DFT results

Compound, Symmetry, Case, Functional, Remark, Result
AlIn2ScO6, #8, +1% isotropic strain within the (010) plane, DFT (LDA), -, computed bandgap energy 2.40 eV
NiPdPtFe, #47, -, DFT (r2SCAN), doubtful: it includes the strain energy of another functional's geometry, formation energy from the elements -0.21 eV/atom